First-principles data

With GGA-PBEsol, we obtain for the point defect P_Zn in zinc-blende ZnTe (charge +1) (remark: from a small supercell, whose images affect the defect strongly) a separation between the phosphorus atom and each of its 4 nearest tellurium atoms of 2.71 angstrom and a P–Te bond-stretching stiffness for each of the 4 Te atoms closest to P of 2.5 eV/Å².